Calculations on the reaction [C4H3S]* + HfCp(NMe2)3 → NMe2* + [C4H3S]Hf(C5H5)(NMe2)2* (HfCp(NMe2)3 = (cyclopentadienyl)tris(dimethylamido)hafnium) at a full inhibitor layer of thiophene (bound by thiophene → C4H3S* + ½ H2; 4.7 per nm²), less one molecule per cell, on clean Cu(111) (1.48 nm² cell) with r2SCAN+rVV10 (remark: not checked against measurements; from a constrained structure, not a true saddle) yield a transition-state energy (relative to the separated reactants) of 1.74 eV and an activation barrier (from the adsorbed state) of 2.58 eV.
Calculations on the reaction [C4H9S]* + MoCp2H2 → H* + [C4H9S]MoH(C5H5)2 (MoCp2H2 = bis(cyclopentadienyl)dihydridomolybdenum) at a full inhibitor layer of butanethiol (bound by BuSH → C4H9S* + ½ H2; 6.1 per nm²), less one molecule per cell, on clean W(110) (1.48 nm² cell) with optB88-vdW//r2SCAN+rVV10 (remark: not checked against measurements; from a constrained structure, not a true saddle; the reference layer relaxed to a lower form; the top may be a constrained point on the way into the layer) yield a transition-state energy (relative to the separated reactants) of 2.79 eV and an activation barrier (from the adsorbed state) of 3.52 eV.
Calculations on the reaction NiCp2 → Ni(C5H5)* + C5H5* (NiCp2 = bis(cyclopentadienyl)nickel) at a full inhibitor layer of butanethiol (bound by BuSH → C4H9S* + ½ H2; 5.6 per nm²), less one molecule per cell, on clean TiN(100) surface (1.78 nm² cell) with r2SCAN+rVV10 (remark: not checked against measurements; from a constrained structure, not a true saddle; the inhibitors move aside, over an unknown barrier; the reference layer relaxed to a lower form) yield a transition-state energy (relative to the separated reactants) of 3.84 eV, an activation barrier (from the adsorbed state) of 4.33 eV and a shift of the transition-state energy by the inhibitor (inhibited less uninhibited surface, each at its best site) of 5.23 eV.
Calculations on the reaction O-H* + Ru(acac)2(CO)2 → O-Ru(acac)(CO)2* + Hacac (Ru(acac)2(CO)2 = bis(acetylacetonato)dicarbonylruthenium) at a full inhibitor layer of (dimethylamino)trimethylsilane (bound by SiMe3(NMe2) + H* → SiC3H9* + C2H7N; 0.7 per nm²) on methylated amorphous SiO2 as a model for SiOCH, with 2.8 Si–CH3 nm⁻² and 1.4 OH nm⁻² (1.45 nm² cell) with ωB97M-V//r2SCAN+rVV10 (remark: not checked against measurements; from a constrained structure, not a true saddle; one patch of a glass that a learned potential made; the slab may have a lower form; the top may be a constrained point on the way into the layer) yield a transition-state energy (relative to the separated reactants) of 0.60 eV and a shift of the transition-state energy by the inhibitor (inhibited less uninhibited surface, each at its best site) of 0.41 eV.
Calculations on the reaction O-H* + GaMe3 → O-GaMe2* + CH4 (GaMe3 = trimethylgallium) at a full inhibitor layer of (dimethylamino)trimethylsilane (bound by SiMe3(NMe2) + H* → SiC3H9* + C2H7N; 2.5 per nm²) on amorphous HfO2 film surface with an areal OH density of 6.7/nm² (1.19 nm² cell) with r2SCAN+rVV10 (remark: not checked against measurements; one patch of a glass that a learned potential made) yield a transition-state energy (relative to the separated reactants) of -0.20 eV, an activation barrier (from the adsorbed state) of 0.60 eV, a shift of the transition-state energy by the inhibitor (inhibited less uninhibited surface, each at its best site) of 0.45 eV, a reaction energy (from the separated reactants to the adsorbed products) of -1.68 eV and a reaction energy (from the separated reactants to the separated products) of -1.63 eV.
With optB88-vdW//r2SCAN+rVV10, we obtain for the reaction HfCp2Me2 → C12H15Hf* + H* (by C-H scission; HfCp2Me2 = bis(cyclopentadienyl)dimethylhafnium) at a full inhibitor layer of acetylacetone (enol) (bound by Hacac → C5H7O2* + ½ H2; 2.5 per nm²), less one molecule per cell, on clean Ru(0001) (1.57 nm² cell) (remark: not checked against measurements) a transition-state energy (relative to the separated reactants) of -0.11 eV, an activation barrier (from the adsorbed state) of 1.01 eV, a shift of the transition-state energy by the inhibitor (inhibited less uninhibited surface, each at its best site) of 0.85 eV and a reaction energy (from the separated reactants to the adsorbed products) of -0.81 eV.